DFT results

At the r²SCAN level, the Cu/C/Cu sandwich with fcc (111) leads and an C coverage of 12 atoms/nm² (layers listed bottom-up, with close-packed rows aligned and the two leads in twin orientation) (remark: an idealized interface; a lower structure may exist) shows a q_Bader(C), interlayer average of -0.43 e and a nearest-neighbor C-Cu distance (shortest) of 1.90 angstrom.